Computed values

We ran PBEsol on ScIrBi (F-43m) and found that its magnetization M is 0.00 Bohr magnetons per atom.